Calculations on CdMnSe2 in C2/m (-0.5% biaxial strain in the (010) plane) with PBE yield a maximum local spin moment of 4.572 Bohr magnetons.